Computed values

When the Zr2CoAl3(12-32) surface (#166) is calculated with DFT (r2SCAN), the work function is 3.97 eV. When the Sc3HgS(111) surface (#62) is calculated with r2SCAN+rVV10, the work function is 3.14 eV. We ran DFT (r2SCAN) on the GdAl4(112) surface (#74) and found that its work function is 4.13 eV. When the Sc3C2(0001) surface (#166) is calculated with r2SCAN+D4, the work function is 3.80 eV. We ran DFT (r2SCAN) on the (114) surface of Ti5Al2Sn (I4/mmm) and found that its work function is 4.24 eV. When the ordered Hf0.5Ti1.5C(0001) surface (#164) is calculated with DFT (r2SCAN), the work function is 4.62 eV. We ran r2SCAN+rVV10 on the ZrB4(201) surface (#127) and found that its work function is 4.15 eV. We ran DFT (r2SCAN) on the MgCoGe2(112) surface (#63) (without spin polarization) and found that its work function is 4.29 eV. When the YPd2In2(013) surface (#11) is calculated with DFT (r2SCAN), the work function is 3.79 eV. We ran DFT (PBEsol) on the Li2RhGa(110) surface (#216) and found that its work function is 3.73 eV. We ran r2SCAN+rVV10 on the Mg2Ni3Si(10-17) surface (#166) (without spin polarization) and found that its work function is 3.98 eV. When the (131) surface of Sc2Ir3Al (Cmmm) is calculated with DFT (PBEsol), the work function is 4.38 eV. We ran DFT (r2SCAN) on the CaPtCd(100) surface (#62) and found that its work function is 2.81 eV. We ran DFT (r2SCAN) on the Zr3SiC(011) surface (#63) and found that its work function is 3.64 eV. We ran DFT (r2SCAN) on the GdCuSb2(101) surface (#129) and found that its work function is 4.51 eV. We ran DFT (r2SCAN) on the BaAg3Te3(30-31) surface (#176) and found that its work function is 4.91 eV. We ran DFT (r2SCAN) on the PrRh2Ge2(001) surface (#139) and found that its work function is 2.27 eV. When the LaSnO(102) surface (#129) is calculated with DFT (r2SCAN), the work function is 2.88 eV. When the La2Pt3Si(0001) surface (#166) is calculated with DFT (r2SCAN), the work function is 2.28 eV. When the CaScPd2(111) surface (#123) is calculated with DFT (r2SCAN), the work function is 3.08 eV. When the (101) surface of TiCdAl2 (P4/mmm) is calculated with DFT (r2SCAN), the work function is 4.00 eV. We ran r2SCAN+rVV10 on the (10-1) surface of Sc6As5Te (C2/m) and found that its work function is 3.90 eV. When the Sc2Au2Sn(201) surface (#127) is calculated with DFT (r2SCAN), the work function is 3.68 eV. When the Hf3Sn(112) surface (#139) is calculated with DFT (r2SCAN), the work function is 4.13 eV. When the (21-30) surface of Ca2OsAl3 (P63/mmc) is calculated with DFT (r2SCAN), the work function is 3.30 eV. We ran r2SCAN+rVV10 on the (112) surface of CaScBi (I4/mmm) and found that its work function is 3.29 eV. We ran r2SCAN+rVV10 on the RuB4(110) surface (#59) and found that its work function is 5.42 eV. We ran DFT (r2SCAN) on the (130) surface of YNiCu (Cmcm) (no spin) and found that its work function is 3.40 eV. We ran DFT (r2SCAN) on the D8m W5Si3(110) surface and found that its work function is 4.81 eV. When the TiSeI(102) surface (#11) is calculated with r2SCAN+rVV10, the work function is 4.78 eV. When the (211) surface of Zr6ZnGa (Pm-3) is calculated with DFT (r2SCAN), the work function is 3.64 eV. We ran DFT (PBEsol) on the NiAs-type VP(10-10) surface and found that its work function is 4.81 eV.